crystal	symmetry	system	method	V/N [Å³ per atom]
In4Al2AsSb5	P3m1	+2% biaxial strain in the (0001) plane	HISS	32.4
SiCN₂	No. 31	-	MS0	8.9
InGaS2	R3m	-2% biaxial strain in the (0001) plane	SevenNet-l3i5+D3(BJ) (machine-learned potential)	23.3
SrPb2O2I2	C2/m	+2% biaxial strain in the (001) plane	rVV10	29.5